Simulation summary

crystal, symmetry, theory, d ln M/d ln V, bulk modulus (K) [GPa]
Yb4Ru7Sb6, Im-3m, r²SCAN, 1.29, 135
orthorhombic ScFe2GeC, "Cmcm, No. 63", r²SCAN, 1.48, 143
FeIrO5, P-1, r²SCAN+U, 0.18, 91.7
hexagonal V4InSnC2, "P-6m2, No. 187", r²SCAN, 16.7, 142
PaSb2, P4/nmm, r²SCAN+rVV10, 24.6, 78.6
triclinic Ti19O30, "P1, No. 1", r²SCAN+U, 0.75, 178
MnFeRhSi, F-43m, r²SCAN, 1.59, 179
monoclinic CrTeSe, "P2_1/m, No. 11", r²SCAN+rVV10, 0.42, 38.7
tetragonal Ca5Si2As, "I4/mcm, No. 140", r²SCAN, -0.22, 44.2
tetragonal MnRuRh4, "P4/mmm, No. 123", r²SCAN, 1.26, 241
Y3CuAg, Cmcm, r²SCAN, -0.38, 62.0
orthorhombic Mn2GaB2, "Cmmm, No. 65", r²SCAN, 1.51, 127